Calculated properties

## rutile TiO2 (space group No. 136), substitutional iron on the titanium site, net spin 4 μB at charge +2 and 3 μB at charge +1
DFT-HSE06 results
remark: one charge is never the lowest (negative U); the spin is unsure; depends on the cell's size; such values missed their lab check
effective mode energy in charge state +2, one-dimensional +2/+1 configuration coordinate: 29 meV
E(q = +1, R_eq of q = +2) − E(q = +1, R_eq of q = +1): 0.98 eV
Huang-Rhys parameter for charge state +1, from the relaxed geometry of charge state +2: 26
effective mode energy in charge state +1, one-dimensional +2/+1 configuration coordinate: 30 meV
emission FWHM at 0 K for electron capture in charge state +2: 0.51 eV

## zinc-blende GaAs (space group F-43m), Be on Ga's site next to a vacancy of Ga, net spin 0 μB at charge 0 and 1 μB at charge -1, in a metastable form at charge -1
DFT-r2SCAN results
remark: the same atoms are lower as another defect; the spin is unsure; may be a broken-symmetry spin state; such values missed their lab check
effective mode energy in charge state 0, one-dimensional 0/-1 configuration coordinate: 9 meV
E(q = -1, R_eq of q = 0) − E(q = -1, R_eq of q = -1): 0.15 eV
Huang-Rhys parameter for charge state -1, from the relaxed geometry of charge state 0: 12
effective mode energy in charge state -1, one-dimensional 0/-1 configuration coordinate: 11 meV
emission FWHM at 0 K for electron capture in charge state 0: 0.07 eV